Within DD-PBE0 on HSE06 geometries, the As_Ga–Be_Ga complex in GaAs (charge 0, spin 1/2, about Cs symmetry, nucleus: As with 3 Ga at 2.46 to 2.47 Å and 1 As at 2.58 Å, with the most spin) (remark: the isotropic part lacks core polarization) is found to have an isotropic ⁷⁵As hyperfine coupling a of 219 MHz and an axial ⁷⁵As hyperfine coupling b (A∥ = a + 2b) of 61.5 MHz.